DFT results

Lu-doped zinc-blende Al0.67Sc0.33N (4.17% of cations replaced), fully relaxed Al30Sc16Lu2N48 supercell, one special quasi-random structure
functional: r2SCAN+rVV10
remark: not checked against measurements
energy relative to the wurtzite phase: 121.1 meV per formula unit

low-density non-crystalline InGaZnO4 (mass density 5.24 g/cm³), Zn atom (neighbours O at 1.93, 2.06, 2.18 and 2.30 Å; H at 1.78 Å; nearest metal Zn at 2.82 Å; 1.78 Å from the defect) at an O vacancy holding one H (charge 0; as H on metal; the missing O was bonded to 1 Ga and 2 Zn; nearest metals Ga at 1.8 Å, Zn at 1.9 Å, Zn at 2.1 Å, Zn at 2.8 Å and Zn at 3.8 Å)
functional: DFT (r2SCAN)
remark: not checked against measurements; a learned potential made the glass; it may ionize in a larger cell; the isotropic part lacks core polarization; this form is never the stable one in HSE06
A_iso(⁶⁷Zn): 54.7 MHz
principal ⁶⁷Zn HFCC (smallest in magnitude): 52.0 MHz
⁶⁷Zn hyperfine coupling A_yy (intermediate-magnitude principal value): 52.5 MHz
largest-magnitude principal value of the ⁶⁷Zn hyperfine tensor: 59.7 MHz

EtCOOH adsorbed on Si0.5Ge0.5(100)-(2×1), with one H on each dimer atom, coverage 0.82 per nm², reacted: C3H7O2 (with H from the surface, on Si)
functional: rev-vdW-DF2//r2SCAN+rVV10
remark: not checked against measurements; one random arrangement of the alloy; other products may be lower
reaction energy for chemisorption from the gas, with reaction at the surface (negative = exothermic): -1.05 eV

InGaZnO4 (R3m) with La on 25% of the In sites (3.1×10²¹ cm⁻³), crystal with Ga and Zn in separate layers, periodic array of neutral dopants, at the undoped r2SCAN lattice, no spin-orbit coupling
functional: DFT (r2SCAN)
remark: not checked against measurements
CB velocity ratio (doped/undoped, corrected for zone folding, at the E_F expected for 1 e⁻ per dopant): 1.03
Bloch spectral weight of the unfolded CB where E_F would lie if each dopant donated one electron: 89 %
proportion of conduction-band wavefunction weight on La sites at E_F assuming one electron per dopant: 0.9 %
wavefunction weight of the undoped conduction band on the replaced atom, at the nominal Fermi level for one electron per impurity atom: 6.0 %

cubic cerium dioxide, point defect Cr_i, each chemical potential set to the energy per atom of the pure element
functional: rev-vdW-DF2 with HSE06 band edges
remark: a lower state may be missing; not checked against measurements
defect formation energy E^f for a mid-gap Fermi level: 0.01 eV
most stable charge state with the Fermi level at midgap: 3 e

rutile germania [P42/mnm], Vac_O–Si_Ge center, in the q = 0 charge state
functional: DFT (r2SCAN)
remark: such values missed their lab check
initial-state shift in O 1s core-electron binding energy (ΔCEBE) from its perfect-crystal value, for a single atom 3.6 Å from the defect center: -0.43 eV

fcc nickel hydride, r²SCAN geometry
functional: LAK
ρ₀λ product (constant mean free path approximation): 6.95 ×10⁻¹⁶ Ω m²

Ti–Pd pair (neutral atoms, isolated), lowest electronic state obtained, classical binary collision, repulsive part of the potential only, energy in the centre-of-mass frame
functional: scalar-relativistic MP2
remark: not checked against measurements; far from CCSD(T), as second order isn't enough
momentum-transfer cross section at 100 eV: 3.78 Å²
momentum-transfer cross section at 300 eV: 2.42 Å²
momentum-transfer cross section at 1000 eV: 1.36 Å²
momentum-transfer cross section at 3000 eV: 0.702 Å²

bare Ru(0001) surface, tricarbonyl(2,3-dimethylbutadiene)ruthenium adsorbed on a full inhibitor layer of butanal (bound by butanal → C4H7O* + ½ H2; 3.8 per nm²), simulation cell cross-section 1.57 nm²
functional: r2SCAN+rVV10
remark: not checked against measurements
energy change on adsorption of the intact molecule (negative if bound): -0.61 eV

clean (10-10) facet of wurtzite-structure ZnO, reaction Zn* + TiF4(g) → [1 Ti in Zn's place, with 2 F adsorbed]* + ZnF2(g) at a top Zn atom (originally bonded to 3 O), 1.34 nm^2 surface supercell
functional: rev-vdW-DF2//r2SCAN+rVV10
remark: not checked against measurements
ΔE_rxn of the conversion: 0.08 eV

hydroxylated h-La2O3(0001) with 10.0 OH/nm², reaction O-Hf(NMe2)3* + H2O → O-Hf(NMe2)2(OH)* + HNMe2 (co-reactant's ligand exchange; following O-H* + Hf(NMe2)4 → O-Hf(NMe2)3* + HNMe2; the grafted Hf is bonded to one O and two OH of the surface), periodic surface cell, 1.20 nm²
functional: rev-vdW-DF2//r2SCAN+rVV10
remark: r2SCAN+rVV10 missed its lab check on barriers; a higher saddle may lie on the way; the saddle covers only a later part of the step
barrier height with respect to the start of the path: 0.66 eV
relative energy of the transition state (zero = separated reactants): -0.67 eV
reverse barrier height with respect to the products in their adsorbed state: -0.01 eV
overall energy barrier including desorption (largest rise from any state to a later one): 0.67 eV

a free-standing (100) film of 8 cation layers cut from tetragonal (P42/nmc) Hf0.5Zr0.5O2, indexed on a 3.6 × 3.6 × 5.2 Å cell, Hf and Zr in alternate planes, with 5 H2O taken up on each face per 37 Å² cell
functional: r2SCAN on r2SCAN+rVV10 geometries
remark: not checked against measurements; some molecules are loosely bound and turn easily; sensitive to the arrangement of H
vacuum-level difference ΔE_vac between the two sides (absolute value): 0.67 eV

a-HfO2 with an OH site density of 6.7 sites/nm², reaction C5HF6O2* + H* → Hhfac at a full inhibitor layer of hexafluoroacetylacetone (enol) (bound by Hhfac + OH* → C5HO2F6* + H2O; 2.5 per nm²), simulation cell cross-section 1.19 nm²
functional: transition-state theory on rev-vdW-DF2//r2SCAN+rVV10
remark: r2SCAN+rVV10 missed its lab check on layers' densities and losses; one patch of a glass that a learned potential made
Arrhenius E_a,fwd at 250 °C: 1.57 eV
decadic logarithm of the rate constant for the forward step in s⁻¹ at 250 °C: -1.7
log10 of the reverse rate constant in s⁻¹ at 250 °C: 12.7

gas-phase reaction Ti(NEt2)4 + HF → TiF(NEt2)3 + HNEt2
functional: r2SCAN-D4//PBE0-D3(BJ)
remark: not checked against measurements; the reactants first form a complex; the barrier from the reactants' complex may be much higher
H_TS − ΣH(separated reactants) at 298 K, one step: -55.3 kJ mol⁻¹

bare Cu(111) surface, reaction RuO4 → RuO3* + O* at a full inhibitor layer of 3-hexyne (bound by hexyne → C6H9* + ½ H2; 2.7 per nm²), simulation cell cross-section 1.48 nm²
functional: rev-vdW-DF2//r2SCAN+rVV10
remark: not checked against measurements; the inhibitors move aside, over an unknown barrier
ΔE_TS (vs. separated reactants): -1.97 eV
activation barrier relative to the adsorbed state: 0.56 eV
TS energy on the inhibited surface relative to that on the uninhibited surface, each at its best site: -0.17 eV
ΔE_r for forming the adsorbed products from the non-interacting reactants: -2.19 eV

zinc-blende AlAs [F-43m], Se on As's site, charge +1, no free-carrier scattering, 1e20 defects/cm³
functional: r2SCAN + T-matrix and Boltzmann transport
remark: this method missed its lab check on dopants that give free carriers; the defect's scattering is probably a little low; the change in the bonds probably reaches beyond the atoms calculated
suppression of the phonon thermal conductivity at 300 K: 13 %
added lattice thermal resistivity Δ(1/κ_L) at 300 K: 1.4 m K/kW

amorphous mixed oxide of indium, gallium and zinc in the atomic proportions 1:1:4, Zn atom (neighbours O at 1.89, 1.90 and 1.95 Å; nearest metal Zn at 3.11 Å; 2.48 Å from the defect) at an O vacancy (charge +2; the missing O was bonded to 1 In and 3 Zn; nearest metals In at 1.6 Å, Zn at 2.5 Å, Zn at 2.5 Å, Zn at 2.7 Å and Ga at 3.0 Å)
functional: HSE06 ΔSCF on r2SCAN geometries
remark: not checked against measurements; a learned potential made the glass; without the cell's charged background, about 0.2 eV higher per unit of positive charge
Zn 2p chemical shift in binding energy, referenced to the average of all Zn sites in the defect-free film: 0.87 eV

the gas-phase protolysis WCl5 + N2H4 → W(NH2NH)Cl4 + HCl
functional: CCSD(T)//ωB97X-D3(BJ)
remark: the same calculation in ωB97M-V missed its lab check on transition metals' reaction enthalpies; strong spin-orbit coupling is left out
reaction enthalpy ΔH_r (298 K): -58.9 kJ mol⁻¹

gas-phase formation of Nb(CH3)2Cl3 and CH4 from Nb(CH3)3Cl2 and HCl by protonolysis
functional: ωB97X-D3(BJ)
298 K reaction entropy at 1 bar: -8.9 J/(mol K)
ΣZPE(products) − ΣZPE(reactants): 12.6 kJ mol⁻¹

clean monoclinic WO3(001), ordered monolayer of the thiol C6H5F9S (R-SH → RS* + H*, R = 1H,1H,2H,2H-perfluorohexyl, H* on a surface anion), 2-molecule cell, 3.69 molecules/nm²
functional: BEEF-vdW on rev-vdW-DF2 geometries
remark: not checked against measurements; protons moved, so the layer isn't quite the equation's product
reaction energy per molecule relative to the uncoated surface and gas-phase molecules (negative = favorable): -1.09 eV

amorphous mixed oxide of indium, gallium and zinc in the atomic proportions 4:2:3, O atom (bonded to 2 In and 2 Zn; 3.14 Å from the defect) at an O vacancy holding two H (charge 0; as two H on metals; the missing O was bonded to 3 In; nearest metals In at 1.9 Å, In at 2.2 Å, In at 2.3 Å, Zn at 2.9 Å and Zn at 3.2 Å)
functional: DFT (r2SCAN)
remark: not checked against measurements; a learned potential made the glass; with the core hole its sign may differ
initial-state O 1s core-level shift (CLS) from the mean O binding energy in the defect-free film: -0.12 eV
initial-state O 1s core-level binding energy shift relative to the same atom in the defect-free structure: -0.07 eV

amorphous oxide of In and Zn in the atomic ratio 1:2, In atom (with a share of the trapped electrons; neighbours O at 2.16, 2.16 and 2.28 Å; nearest metal Zn at 2.73 Å; 3.01 Å from the defect) at interstitial H (charge -1; as a hydroxyl; nearest metals In at 2.6 Å, Zn at 2.7 Å, In at 2.8 Å, Zn at 2.8 Å and Zn at 2.9 Å)
functional: r2SCAN ΔSCF
remark: not checked against measurements; a learned potential made the glass; metals trap two of the electrons, and in HSE06 such forms are almost never as stable as charge +1; includes a lasting rearrangement of the glass; without the cell's charged background, about 0.2 eV higher per unit of positive charge
In 3d chemical shift in binding energy, referenced to the average of all In sites in the defect-free film: 0.26 eV

oxygen as an impurity at the asymmetrical 52.2° (3 -4 0)//(2 -11 10) boundary (Σ = 75) in NiAl with the CsCl structure, lowest-energy structure located, 1.63 solutes per nm²
functional: PBEsol + Landauer transport
remark: the same calculation in r2SCAN missed its lab check on pure metals' clean boundaries; the solute changed the boundary's structure; a lower structure may exist; may depend on the cell's size; may not be converged
Δγ_GB (specific resistance change from the clean GB): 0.143 fΩ m²
resistance-area product: 0.832 fΩ m²
mean electron reflectivity seen from the (3 -4 0) grain: 46.0 %
mean electron reflectivity seen from the (2 -11 10) grain: 46.4 %
area-normalised Landauer conductance, G/A: 0.5559 ×10¹⁵ S/m²

h-BN (monolayer, free-standing), defect: Nb_B
functional: rev-vdW-DF2
remark: depends on the cell's size; not checked against measurements
neutral defect formation energy referenced to bcc Nb and α-B: 6.21 eV

amorphous In2O3, In atom (bonded to 6 O; to 5 O without the defect; 3.14 Å from the defect) at interstitial H (charge -1; as a hydroxyl; nearest metals In at 2.7 Å, In at 2.8 Å, In at 2.9 Å, In at 3.0 Å and In at 3.1 Å)
functional: LAK on r2SCAN geometries
remark: such values missed their lab check, which had only other elements; a learned potential made the glass; it may ionize in a larger cell; metals trap two of the electrons, and in HSE06 such forms are almost never as stable as charge +1
¹¹⁵In quadrupole coupling C_Q (eQV_zz/h): -206 MHz

amorphous In-Ga-Zn oxide (In:Ga:Zn = 3:1:2), O atom (bonded to 3 In and 1 Zn; 2.90 Å from the defect) at interstitial H (charge -1; as a hydroxyl; nearest metals Zn at 2.3 Å, Ga at 2.4 Å, Zn at 2.7 Å, In at 2.8 Å and Ga at 2.8 Å)
functional: HSE06 on r2SCAN geometries
remark: such values missed their lab check; a learned potential made the glass; it may ionize in a larger cell; metals trap two of the electrons, and in HSE06 such forms are almost never as stable as charge +1; includes a lasting rearrangement of the glass
¹⁷O quadrupolar coupling constant C_Q: 1.75 MHz

TiN(100) (clean surface), reaction ZnEt2 → C4H9Zn* + H* (by C-H scission, with the H going to the surface's N; ZnEt2 = diethylzinc), simulation cell cross-section 1.16 nm²
functional: r2SCAN+rVV10
remark: not checked against measurements; the product is barely a minimum
ΔE_r for forming the adsorbed products from the non-interacting reactants: 0.14 eV

S_Si substitutional defect at the coincidence-site interface of tetragonal-phase MoSi2(110) and Ta-terminated WC-structured TaN(0001), Γ = 1/0.71 atoms/nm², 4:9 interface supercell, twisted by 0.1°, TaN lattice strained 2.8% and 2.5%
functional: DFT (r2SCAN)
remark: this method missed its lab check; an idealized interface, with no sites tried inside the TaN; the host has moments that may be an artifact; the conductor would break within itself first
Rice-Wang ΔW_sep per solute, solute retained on the cleaved MoSi2 surface (< 0 embrittling): -1.66 eV
solute-induced change in the work of separation per unit area, with the solute left on the MoSi2 fracture surface: -0.38 J/m²

4H-silicon carbide [P63mc], point defect C_i, 4H polytype, charge 0, Cs symmetry, atom: the defect's C, with 1 C and 2 Si as neighbours
functional: DFT (r2SCAN)
remark: the ground state's spin is unsure
on-site force constant along the stiffest axis (all other atoms fixed): 51.8 eV/Å²
middle eigenvalue of the on-site force-constant matrix with all other atoms held fixed: 38.3 eV/Å²
on-site IFC (softest axis, other atoms fixed): 4.95 eV/Å²

aluminum nitride [P63mc], ordered alloy with B substituting for 1 of 8 Al atoms, wurtzite-type, uncharged Al7BN8 cell in space group P3m1, [0001] tensile loading with all other stresses relaxed to zero
functional: RPBE
remark: not checked against measurements; earlier instabilities weren't tested; the crystal gives way abruptly
tensile σ_ideal (first true-stress peak): 24.6 GPa
engineering strain corresponding to the ideal tensile strength: 8.8 %

α-quartz SiO2(0001) with 9.7 geminal silanols per nm², etch step (*O)2SiF2 + HCOOH(g) → (*O)SiF2(OCHO) + *OH (HCOOH breaking the Si-O back bond), 1.44 nm² cell
functional: r2SCAN+rVV10
new Si–O bond length in the product: 1.66 angstrom
new O–H bond length in the product: 0.98 angstrom

amorphous oxide of In and Zn in the atomic ratio 1:3, Zn atom (bonded to 4 O; 3.75 Å from the defect) at an O vacancy holding two H (charge +2; as one H on metal and a hydroxyl; the missing O was bonded to 1 In and 3 Zn; nearest metals Zn at 2.0 Å, Zn at 2.3 Å, Zn at 2.4 Å, In at 2.4 Å and Zn at 3.2 Å)
functional: LAK on r2SCAN geometries
remark: such values missed their lab check; a learned potential made the glass
⁶⁷Zn quadrupole coupling C_Q (eQV_zz/h): -17.6 MHz